{"formula": "magnesium oxide", "case": "Al(Mg)-V(Mg), charge +1, spin 1, about C2v symmetry, nucleus: Mg with 6 O at 2.01 to 2.23 Å, 2.23 Å from the atom with the most spin, mean of 2 alike", "xc": "PBEsol on HSE06 geometries", "²⁵Mg NQCC [MHz]": 2.86, "spin density integrated over the atom's Voronoi cell [electrons]": 0.006}
{"formula": "α-alumina", "sg": "R-3c", "case": "Mg(Al)-N(O), charge +3, spin 1/2, about C1 symmetry, nucleus: Mg with 5 O at 1.89 to 2.16 Å and 1 N at 2.11 Å, part of the defect, 2.11 Å from the atom with the most spin", "xc": "DD-PBE0 on HSE06 geometries", "²⁵Mg NQCC [MHz]": -14.8, "spin density integrated over the atom's Voronoi cell [electrons]": 0.006}
{"formula": "monoclinic ZrO2", "sg": "P21/c", "case": "Mg on Zr's site next to Si on Zr's site, charge -1, spin 1/2, about C1 symmetry, nucleus: Mg with 7 O at 2.04 to 2.42 Å, part of the defect, 4.79 Å from the atom with the most spin", "xc": "HSE", "remark": "this charge is never the stable one", "²⁵Mg NQCC [MHz]": 4.75, "asymmetry parameter η": 0.27, "spin density integrated over the atom's Voronoi cell [electrons]": 0.001}